r²SCAN gives Rh in Fm-3m (under a constant hydrostatic pressure of 4 GPa, in tension along [111], other stresses relaxed, stress and strain counted from the hydrostatic state) (remark: run without spin, though a magnetic state lies lower at the highest stress; past the first instability in r2SCAN) a strain enthalpy at 10% tensile strain of 164.3 meV/atom, a strain enthalpy at 12.5% tensile strain of 238.6 meV/atom, a strain enthalpy at 15% tensile strain of 318.8 meV/atom, a strain enthalpy at 17.5% tensile strain of 402.6 meV/atom, a strain enthalpy at 20% tensile strain of 488.4 meV/atom and a strain enthalpy at 22.5% tensile strain of 574.6 meV/atom.

r²SCAN gives cubic zirconium nitride in Fm-3m (relaxed [111] tensile loading at a fixed hydrostatic pressure of 8 GPa, with the pressurized crystal as the stress and strain reference) (remark: past the first instability in r2SCAN) a strain enthalpy at 22.5% tensile strain of 582.6 meV/atom, a strain enthalpy at 25% tensile strain of 710.2 meV/atom, a strain enthalpy at 27.5% tensile strain of 847.4 meV/atom, a strain enthalpy at 30% tensile strain of 993.3 meV/atom, a strain enthalpy at 32.5% tensile strain of 1146.9 meV/atom and a strain enthalpy at 35% tensile strain of 1307.4 meV/atom.